{"compound": "thermal ALD of IrAl on Al/Ir-terminated IrAl(110) from Ir(acac)(CO)2, then Al(CH3)2Cl, then H2", "system": "doses: 10 Pa for 2 s then 100 Pa for 10 s then 100 Pa for 10 s, with 5 s purges, acac: acetylacetonate", "method": "a mean-field microkinetic model on r2SCAN+rVV10//rev-vdW-DF2 (worse than guessing on published processes)", "remark": "this model missed its lab check; growth from the precursor alone may be false; the model has no sink for the precursor's carbon, so any that stays limits growth; some by-products' volatility is assumed; no growth of IrAl, with solid Al2O3 favoured; that may be false, as this functional puts deposition too far uphill", "net Al growth per cycle (200 °C) [atoms/nm²]": 0.00, "net Ir growth per cycle (200 °C) [atoms/nm²]": 0.00}
{"compound": "Ti(N(CH3)2)4/AlH(CH3)2 thermal ALD of Al3Ti on Al-terminated Al3Ti(110)", "system": "doses: 10 Pa for 2 s then 100 Pa for 10 s, with 5 s purges", "method": "a mean-field microkinetic model on rev-vdW-DF2 (worse than guessing on published processes)", "remark": "this model missed its lab check; the model has no sink for the precursor's carbon, so any that stays limits growth; saturation is unsure, as dense layers rebuild the surface; the cycles deposit an excess of the co-reactant's metal, with solid AlN favoured; the co-reactant alone keeps depositing its own metal", "net Al growth per cycle (100 °C) [atoms/nm²]": 6.4, "net Ti growth per cycle (300 °C) [atoms/nm²]": 0.00}
{"compound": "thermal ALD of RuAl on Al/Ru-terminated RuAl(110) from Ru(acac)2(CO)2, then AlH(CH3)2", "system": "doses: 10 Pa for 2 s then 100 Pa for 10 s, with 5 s purges, acac: acetylacetonate", "method": "a mean-field microkinetic model on rev-vdW-DF2 (worse than guessing on published processes)", "remark": "this model missed its lab check; the model has no sink for the precursor's carbon, so any that stays limits growth; the cycles deposit an excess of the co-reactant's metal, with solid C favoured; the co-reactant alone keeps depositing its own metal; not yet steady", "net Al growth per cycle (200 °C) [atoms/nm²]": 15, "net Ru growth per cycle (200 °C) [atoms/nm²]": 0.00}
{"compound": "thermal ALD of CuAl2 on Al/Cu-terminated θ-CuAl2(101) from Cu(P(CH3)3)Cp, then Al(N(CH3)2)3, then H2", "system": "doses: 10 Pa for 2 s then 100 Pa for 10 s then 100 Pa for 10 s, with 5 s purges", "method": "a mean-field microkinetic model on rev-vdW-DF2 (worse than guessing on published processes)", "remark": "this model missed its lab check; the precursor already loosens a ligand as it lands; the model has no sink for the precursor's carbon, so any that stays limits growth; saturation is unsure, as dense layers rebuild the surface; self-limited growth, off the film's composition, with solid C favoured", "net Al growth per cycle (200 °C) [atoms/nm²]": 0.074, "net Cu growth per cycle (200 °C) [atoms/nm²]": 3.1}
{"compound": "thermal ALD of Ni2Al3 on Al-terminated Ni2Al3(10-11) from Ni(EtCp)2, then Al(CH3)2Cl, then H2", "system": "doses: 10 Pa for 2 s then 100 Pa for 10 s then 100 Pa for 10 s, with 5 s purges", "method": "a mean-field microkinetic model on RPBE//rev-vdW-DF2 (worse than guessing on published processes)", "remark": "this model missed its lab check; the model has no sink for the precursor's carbon, so any that stays limits growth; no growth of Ni2Al3; that may be false, as this functional puts deposition too far uphill", "net Al growth per cycle (100 °C) [atoms/nm²]": -0.0069, "net Ni growth per cycle (100 °C) [atoms/nm²]": 0.00}
{"compound": "thermal ALD of NiAl on Al-terminated NiAl(100) from Ni(dmap)2, then Al(CH3)2Cl, then H2", "system": "doses: 10 Pa for 2 s then 100 Pa for 10 s then 100 Pa for 10 s, with 5 s purges, dmap: 1-dimethylamino-2-propoxide", "method": "a mean-field microkinetic model on rev-vdW-DF2 (worse than guessing on published processes)", "remark": "this model missed its lab check; growth from the precursor alone may be false; the precursor already loosens a ligand as it lands; the model has no sink for the precursor's carbon, so any that stays limits growth; saturation is unsure, as dense layers rebuild the surface; by-products leave only because the model's crowding weakens their binding; unlimited, CVD-like growth from an endless supply of gas, off the film's composition, with solid C favoured; not yet steady", "net Al growth per cycle (100 °C) [atoms/nm²]": 0.017, "net Ni growth per cycle (100 °C) [atoms/nm²]": 16}
{"compound": "thermal ALD of CuAl on Al/Cu-terminated η2-CuAl(001) (axes b < c < a) from Cu(hfac)(cod), then Al(N(CH3)2)3, then H2", "system": "doses: 10 Pa for 2 s then 100 Pa for 10 s then 100 Pa for 10 s, with 5 s purges, cod: 1,5-cyclooctadiene, hfac: hexafluoroacetylacetonate", "method": "a mean-field microkinetic model on rev-vdW-DF2 (worse than guessing on published processes)", "remark": "this model missed its lab check; the precursor already loosens a ligand as it lands; the model has no sink for the precursor's carbon, so any that stays limits growth; saturation is unsure, as dense layers rebuild the surface; no growth of CuAl, with solid Al2O3 favoured; that may be false, as this functional puts deposition too far uphill; the co-reactant alone keeps depositing its own metal; not yet steady", "net Al growth per cycle (400 °C) [atoms/nm²]": 0.014, "net Cu growth per cycle (400 °C) [atoms/nm²]": 0.00}